Computed values

LAK ΔSCF on r2SCAN geometries predicts that a W atom (bonded to 1 H at 1.90 Å, 1 O at 2.30 Å and 7 W at 2.63 to 3.12 Å; bonded to the added H; in the electrode's outer plane) at interstitial H (1.3 Å outside the electrode's outer plane) in a stack of W(110)–monoclinic HfO2(010)–W(110) junction with O added at an areal density of 5.6 nm⁻² (remark: atoms' shifts narrowly missed their lab check; one small model of the interface) has a W 4f7/2 core-electron binding energy (CEBE) from the Fermi level, with one-line calibration to experiment of 31.18 eV and a ΔEB(W 4f) relative to the electrode-interior average without the defect of 0.02 eV.

PBEsol ΔSCF on r2SCAN+rVV10 geometries predicts that a surface W atom (bonded to 10 W, and to C of the adsorbate; level with the adsorbate-free surface's top heavy atom) beside the adsorbed product of the step GaMe3 → GaMe2* + Me* on bare W(110) (coverage 0.88 per nm²) (remark: its lab check passed, but had no case like this; the product may have lower forms) has an EB(W 4f7/2) (EF = 0, calibrated to one experimental line) of 31.20 eV and a W 4f7/2 BE shift from the substrate signal of -0.19 eV.

RPBE ΔSCF on r2SCAN+rVV10 geometries predicts that a W atom (bonded to 5 Cl, and to O of the surface) of intact adsorbed WCl5 on (2×2)-O_hcp/Ru(0001) at θ_O = 0.25 (coverage 0.99 × 10¹⁴ cm⁻²) (remark: its lab check passed, but had no case like this; its calibration, in a metal, may not carry over; about the mean of a spin-split line; less sure for a transition metal in a compound) has an EB(W 4f7/2) (EF = 0, calibrated to one experimental line) of 32.31 eV.